First-principles data

| compound | symmetry | functional | result |
|---|---|---|---|
| monoclinic La$_{6}$Ge$_{3}$SeS$_{2}$ | C2/m | r²SCAN+rVV10 | absorptance averaged over the solar spectrum in the opaque limit 63 %; visible transmittance T$_{vis}$ at a film thickness of 10 nm 50 %; hyperbolic bandwidth 0.00 eV; avg. Im ε$_{inter}$ for λ from 800 to 2500 nm 15 |
| trigonal Eu$_{3}$O(OH)$_{4}$ | P$\bar{3}$m1 | r²SCAN+rVV10 | absorptance averaged over the solar spectrum in the opaque limit 85 %; visible transmittance T$_{vis}$ at a film thickness of 10 nm 81 %; hyperbolic bandwidth 0.00 eV; avg. Im ε$_{inter}$ for λ from 800 to 2500 nm 4.3 |
| cubic Sm$_{3}$GaC | Pm$\bar{3}$m | DFT-r2SCAN | absorptance averaged over the solar spectrum in the opaque limit 51 %; visible transmittance T$_{vis}$ at a film thickness of 10 nm 24 %; avg. Im ε$_{inter}$ for λ from 800 to 2500 nm 21 |
| Ba3Gd2O7 | I4/mmm | DFT-r2SCAN | absorptance averaged over the solar spectrum in the opaque limit 59 %; visible transmittance T$_{vis}$ at a film thickness of 10 nm 94 %; hyperbolic bandwidth 0.41 eV; avg. Im ε$_{inter}$ for λ from 800 to 2500 nm 9.8 |
| orthorhombic ZrCrB$_{2}$ | Amm2 | DFT-r2SCAN | absorptance averaged over the solar spectrum in the opaque limit 43 %; visible transmittance T$_{vis}$ at a film thickness of 10 nm 18 %; hyperbolic bandwidth 0.00 eV; avg. Im ε$_{inter}$ for λ from 800 to 2500 nm 47 |
| NiInNbSe3 | P21/m | DFT-r2SCAN | absorptance averaged over the solar spectrum in the opaque limit 60 %; visible transmittance T$_{vis}$ at a film thickness of 10 nm 29 %; hyperbolic bandwidth 0.00 eV; avg. Im ε$_{inter}$ for λ from 800 to 2500 nm 8.7 |
| cubic ScRh$_{3}$C | Pm$\bar{3}$m | DFT-r2SCAN | absorptance averaged over the solar spectrum in the opaque limit 46 %; visible transmittance T$_{vis}$ at a film thickness of 10 nm 13 %; avg. Im ε$_{inter}$ for λ from 800 to 2500 nm 30 |
| orthorhombic LaPS | Pnma | DFT-r2SCAN | absorptance averaged over the solar spectrum in the opaque limit 68 %; visible transmittance T$_{vis}$ at a film thickness of 10 nm 53 %; hyperbolic bandwidth 0.00 eV; avg. Im ε$_{inter}$ for λ from 800 to 2500 nm 6.2 |
| Sc4Si3 | I-43d | DFT-r2SCAN | absorptance averaged over the solar spectrum in the opaque limit 47 %; visible transmittance T$_{vis}$ at a film thickness of 10 nm 27 %; avg. Im ε$_{inter}$ for λ from 800 to 2500 nm 33 |
| monoclinic Au$_{2}$P$_{2}$Se$_{6}$ | C2/m | r²SCAN+rVV10 | absorptance averaged over the solar spectrum in the opaque limit 68 %; visible transmittance T$_{vis}$ at a film thickness of 10 nm 54 %; hyperbolic bandwidth 0.52 eV; avg. Im ε$_{inter}$ for λ from 800 to 2500 nm 8.1 |
| monoclinic TiWAs$_{4}$ | Cm | DFT-r2SCAN | absorptance averaged over the solar spectrum in the opaque limit 50 %; visible transmittance T$_{vis}$ at a film thickness of 10 nm 19 %; hyperbolic bandwidth 0.00 eV; avg. Im ε$_{inter}$ for λ from 800 to 2500 nm 17 |
| Ba2AgGeSi2 | Fmmm | DFT-r2SCAN | absorptance averaged over the solar spectrum in the opaque limit 58 %; visible transmittance T$_{vis}$ at a film thickness of 10 nm 30 %; hyperbolic bandwidth 0.00 eV; avg. Im ε$_{inter}$ for λ from 800 to 2500 nm 14 |